Simulation summary

Ca2YZn3 intermetallic (space group P4/mmm), (110)-oriented surface, 10.1 Å thin film by DFT-LDA → density of electronic states g(E) within roughly 0.2 eV on either side of the Fermi level 0.793 states/eV per atom
FeIr3 intermetallic (space group Pm-3m), molybdenum incorporated on the iron sublattice, doped with 25% molybdenum by AM05 → density of electronic states g(E) within roughly 0.4 eV on either side of the Fermi level 1.018 states/eV per atom, spin polarization near E_F 9.75 %, total magnetic moment per cell 9.698 Bohr magnetons, maximum local spin moment 2.693 Bohr magnetons
La6P5S (space group C2/m) by r²SCAN+D4 → density of electronic states g(E) within roughly 0.4 eV on either side of the Fermi level 0.200 states/eV per atom
hafnium titanium carbide (HfTi2C3) (space group I4/mmm), (110)-oriented surface, 13.3 Å thin film by HSEsol → density of electronic states g(E) within roughly 0.2 eV on either side of the Fermi level 0.106 states/eV per atom